Simulation summary

crystal, symmetry, system, method, remark, result
4-layer GaS with AbbA BccB CbbC BccB stacking, -, "sites labeled bottom to top, uppercase for anions and lowercase for cations", DFT-LDA, not checked against measurements, interlayer spacing between layers 1 and 2 from the bottom (nearest atomic planes) 3.014 angstrom; interlayer spacing between layers 2 and 3 from the bottom (nearest atomic planes) 3.056 angstrom; interlayer spacing between layers 3 and 4 from the bottom (nearest atomic planes) 3.058 angstrom
Ga7AlAs8, F-43m, "Si on the As site, ordered alloy, 16e Wyckoff site, 4-fold Ga coordination, average bond length 2.46 Å", r2SCAN with HSE06 band edges + a hydrogenic model with r2SCAN's band mass, "spin-orbit coupling matters here, and is left out; this method missed its lab check", E(0/-1) - E_VBM 0.04 eV; E_CBM - E(0/-1) 1.45 eV